Aurivillius-phase SrBi2Ta2O9 in Cmc21, Mn on Bi's site by r²SCAN with HSE06 band edges (remark: less sure for a partly filled d or f shell; the host's gap is unsure; this method missed its lab check) → transition level above valence band (+4/+3) 0.82 eV, transition level below conduction band (+4/+3) 2.94 eV, transition level above valence band (+3/+1) 1.04 eV, transition level below conduction band (+3/+1) 2.72 eV, transition level above valence band (+1/0) 1.49 eV, transition level below conduction band (+1/0) 2.27 eV
Ru(0001), with a quarter layer of O in hcp hollows (2×2), band of the symmetric C-H stretch of CH3 bonded to Pt (3 modes per cell) at the reacting site after the step Pt(MeCp)Me3 → C9H15Pt* + H* (Pt(MeCp)Me3 dissociates at a C-H bond of the ring's methyl), 1.0 nm² cell by DFT-PBEsol (remark: such values missed their lab check in r2SCAN+rVV10; the product may have lower forms) → harmonic wavenumber (intensity-weighted mean) 2948 cm-1
amorphous In-Ga-Zn oxide (In:Ga:Zn = 1:1:2), O atom (of a hydroxyl; neighbours Zn at 2.08 Å (which has 4 O), Zn at 2.11 Å (4 O), In at 2.13 Å (5 O); H at 0.988 Å; 0.99 Å from the defect) at interstitial H (charge +1; as a hydroxyl; nearest metals Zn at 2.4 Å, Zn at 2.6 Å, Ga at 2.6 Å, In at 2.8 Å and Ga at 2.8 Å) by DFT (r2SCAN) (remark: not checked against measurements; a learned potential made the glass; without the cell's charged background, about 0.2 eV higher per unit of positive charge; with the core hole its sign may differ) → initial-state O 1s binding-energy shift (relative to its element's mean in the defect-free film) 1.12 eV, initial-state O 1s binding-energy shift (relative to the same atom without the defect) 1.77 eV
Rh in place of one Ni atom 3.4 Å below the ferromagnetic Ni(100) surface by r²SCAN+rVV10 on rescaled rev-vdW-DF2 geometries (remark: the same calculation in rev-vdW-DF2 missed its lab check on pure metals) → substitution energy (Rh taken from solid Rh, Ni returned to ferromagnetic solid Ni) 0.10 eV, segregation energy (from the like site 5.2 Å deep, negative if this site is favored) 0.03 eV
hydrolysis of the Si–O bond in the SiO2 cluster model Si(OSiH3)(OH)2-OSiH3 by H2O in aqueous solution, 1 further explicit water, in pure water, associative path by LC-ωPBE-D3(BJ)/SMD//B3LYP-D4 (remark: this method missed its lab check) → Gibbs energy of the reactant complex relative to the separated reactants (25 °C) 15.5 kJ/mol, Gibbs energy of the first transition state relative to the separated reactants (Si-O forms and 2 H transfers, 25 °C) 111.4 kJ/mol, Gibbs energy of the intermediate relative to the separated reactants (adduct, 25 °C) 79.6 kJ/mol, Gibbs energy of the second transition state relative to the separated reactants (Si-O breaks, 25 °C) 81.3 kJ/mol, Gibbs energy of the product complex relative to the separated reactants (25 °C) 29.7 kJ/mol
antipolar orthorhombic (Pbca) ZrO2 with N on 1.56% of the anion sites and H on 1.56% of the anion sites, stress-free, Zr32O62NH cell by DFT-PBEsol (remark: not checked against measurements) → shortest edge of the pseudocubic cell 5.023 Å, middle edge of the pseudocubic cell 5.079 Å, longest edge of the pseudocubic cell 5.245 Å
amorphous phase of In-Ga-Zn-O with 2:3:1 cation stoichiometry, O atom (bonded to 1 In and 3 Ga at 1.81 to 2.28 Å), defect-free, quenched sample 8 by LAK on r²SCAN geometries (remark: such values missed their lab check; a learned potential made the glass) → quadrupole coupling C_Q of ¹⁷O -2.06 MHz
rhombohedral perovskite lanthanum aluminate, substitutional tin on the aluminum site (Sn_Al), net spin 1 μB at charge 0 and 0 μB at charge -1 by HISS + one-dimensional multiphonon theory with HSE06 coupling (remark: one charge is never the lowest (negative U); such values missed their lab check badly, and real capture can be far faster) → direct multiphonon capture cross-section at 300 K (electron capture at charge 0) 5.2e-16 cm²
Al0.75Sc0.25N, layered hexagonal, buckling suppressed by constraint, cation-site dopants Ca (4.17%) and Hf (4.17%), stress-free, one quasi-random Al32Sc12Hf2Ca2N48 cell by r²SCAN+rVV10 → mean Bader charge of Al 2.51 e, mean Bader charge of Hf 2.35 e, mean Bader charge of Sc 1.88 e, mean Bader charge of Ca 1.39 e, mean Bader charge of N -2.30 e
periclase (magnesium oxide), complex formed by substitutional nitrogen on the oxygen site and substitutional aluminum on the magnesium site (N_O–Al_Mg), charge +1, spin 1/2, about C2v symmetry, nucleus: N with 1 Al at 1.98 Å and 5 Mg at 2.15 to 2.24 Å, part of the defect and with the most spin by PBEsol on HSE06 geometries → isotropic ¹⁴N hyperfine coupling a 12.7 MHz, axial ¹⁴N hyperfine coupling b (A∥ = a + 2b) 30.9 MHz, quadrupole coupling eQVzz/h of ¹⁴N 5.59 MHz, net spin on the atom (in its Voronoi cell) 0.675 electrons
amorphous HfF4 model, ligand transfer F* + SnCl4 → Cl* + SnFCl3, which hands Cl to a top Hf atom (originally bonded to 6 F), 1.39 nm² cell by HSE06-D3(BJ)//r²SCAN+rVV10 (remark: not checked against measurements; one site of one small amorphous model) → adsorption energy before reaction (negative if bound) -0.75 eV, reaction energy (from the separated reactants to the separated products) 0.53 eV, reaction energy (from the separated reactants to the adsorbed products, before desorption) -0.44 eV, desorption energy of the gaseous product 0.97 eV
interstitially incorporated H in amorphous In–Ga–Sn–Zn–O (atomic ratio In:Ga:Sn:Zn = 2:1:1:2), Fermi level at the conduction band minimum, against ½H2 by DFT (r2SCAN) (remark: a learned potential made the glass; not checked against measurements) → standard deviation over sites of the formation energy (charge +1) 0.22 eV, standard deviation over sites of the formation energy (charge -1, counting only the hydride at -1) 0.27 eV
an interstitial O2 molecule in amorphous Ga-Zn oxide (Ga:Zn = 1:1), charge -1, as a superoxide ion, with O bonded to Zn at 2.09 Å, Zn at 2.09 Å, and O bonded to Zn at 2.09 Å by DFT (r2SCAN) (remark: a learned potential made the glass) → O-O bond length 1.326 Å, highest harmonic wavenumber of the defect's atoms, with the host held 1174 cm-1, mean Bader charge of that O -0.41 e
fourth first-order saddle point for rupture of the Si-Ge bond of the SiH2(GeH3)-GeH3 cluster (a model of SiGe) by F⁻ in aqueous solution, 4 further explicit waters, etchant at 1 mol/L, associative path; at this point: H transfer by ωB97M-V/SMD//B3LYP-D4 → intrinsic atomic orbital charge on the central Si 0.95 e, intrinsic atomic orbital charge on the leaving Ge -0.12 e
diamond(100)-(2×1), with one H on each dimer atom, recoil ejection of CH from the surface, kick along the outward normal to the group CH as a whole, which has 3 C-C bonds to the surface and whose C lies 1.01 Å below the highest atom, 1.01 nm² cell at 0 K by RPBE on r²SCAN geometries (remark: the same calculation in r2SCAN missed its lab check on differences between elements' cohesive energies) → frozen-atom removal energy (to take neutral CH far away with every atom frozen) 11.06 eV
Mn(C9H9S)(CO)3 crystal, molecular crystal, space group P21/m, 2 formula units per primitive cell by rev-vdW-DF2 (remark: this method missed its lab check on differences between like compounds; this functional's sublimation energies depend on the pseudopotentials) → static sublimation energy (no vibrations) 110.7 kJ/mol, sublimation enthalpy at 298 K 105.4 kJ/mol, energy to separate the crystal into unrelaxed molecules 111.6 kJ/mol, energy change of a free molecule on relaxing from its shape in the crystal -1.0 kJ/mol
single Bi atom adsorbed at the B step edge (triangular microfacet) of Rh(111) by DFT-PBEsol → distance to the nearest Rh atom (at the step's foot) 2.76 Å, Bader charge (at the step's foot) 0.46 e, magnitude of its Hirshfeld spin moment (at the step's foot) 0.00 μB
ordered Mg0.5Zn0.5O in Pmc21, substitutional erbium on the zinc site (Er_Zn), an ordered alloy, with the pure elements as reservoirs by r²SCAN with HSE06 band edges (remark: the guest's 4f shell is frozen; not checked against measurements) → formation energy with Fermi level in mid gap -4.64 eV, most stable charge with Fermi level in mid gap 1 e
Fe on Ga's site with added H near the interface of Al2O3 on GaN(0001), 3.4 Å into the GaN from interface 1, the Ga face, (0001), of GaN against Al2O3 by DFT (r2SCAN) (remark: one site in one model; not checked against measurements) → binding energy (positive if bound) relative to interstitial H 5.1 Å into the GaN (Fermi level at mid-gap of GaN) 0.39 eV, binding energy (positive if bound) relative to interstitial H 5.1 Å into the GaN (Fermi level at the CBM of GaN) 1.35 eV
SiH4_ads + Cl_ads → SiH3_ads + HCl_ads on the Si-terminated tetragonal MoSi2(112) surface pre-covered by 8.1 chlorine atoms per square nanometre, 1.24 nm² cell by harmonic transition-state theory on RPBE//rev-vdW-DF2 (remark: the surface itself rearranges; the layer has a lower arrangement that the search missed; the barrier may be too high, as the path starts above the reactants' lowest state; the layer rearranges into a higher form than its reference, and a lower one may exist; may include a further rebuilding of the surface) → log10 of the forward rate constant in s⁻¹ (200 °C, per site at unit coverages) -12.0, log10 of the forward rate constant in s⁻¹ (300 °C, per site at unit coverages) -7.9, log10 of the forward rate constant in s⁻¹ (400 °C, per site at unit coverages) -4.9
hexagonal La2O3 in P-3m1, Al on La's site next to N on O's site, charge 0, spin 1/2, on the O site with 6 La at a mean 2.73 Å, about Cs symmetry, nucleus: La with 6 O at 2.36 to 2.85 Å and 1 N at 2.75 Å, 2.75 Å from the atom with the most spin, mean of 2 alike by hybrid DFT (HSE06) (remark: this charge is never the stable one) → net spin on the atom (in its Voronoi cell) -0.003 electrons, net d spin on the atom (in its PAW sphere) -0.002 electrons
bismuth at the Σ11 (332)[1-10] symmetric tilt boundary of body-centered cubic Mo, one solute atom per 0.93 nm² by DFT (r2SCAN) (remark: not checked against measurements) → free-surface segregation energy from a substitutional site in bulk Mo (negative if bound) (solute left where the cleavage finds it) -3.62 eV
isolated Ti adatom at the A-type step (square microfacet) of Ir(111) by transition-state theory on r²SCAN+rVV10 (remark: this method missed its lab check on barriers) → rate per path of descending the step by a hop (25 °C) 0.41 s⁻¹, rate per path of descending the step by a hop (100 °C) 160 s⁻¹, rate per path of descending the step by a hop (250 °C) 150000 s⁻¹, rate per path of descending the step by a hop (400 °C) 6.6e+06 s⁻¹
polar orthorhombic HfO2 (space group 29) with cation-site La at 6.25% and compensating O vacancies on 1.56% of the O sublattice, (111) film at -2% biaxial strain, one quasi-random Hf30La2O63 cell, uniform polarization reversal with the polar and spacer layers swapping roles by r²SCAN+rVV10 (remark: not checked against measurements) → switching barrier 68.2 meV per formula unit, energy of the reversed state relative to the start, with the dopants left in place 33.2 meV per formula unit, spontaneous polarization (half the charge switched along c) 52.6 μC/cm², spontaneous polarization (normal to the film) 31.3 μC/cm²